r2SCAN with independent particles and HSE06's gap predicts that rutile (titanium dioxide) has an electronic contribution to the relative permittivity at the independent-particle level of 5.99, a constringence of 15.9, a spread in the absorption edge across light polarizations of 0.06 eV, a theoretical maximum solar cell efficiency for a film 500 nm thick of 0.3 % and an optical absorption coefficient α at 589 nm of 0.00 per μm. Experimentally, it has an electronic permittivity of 7 (rutile).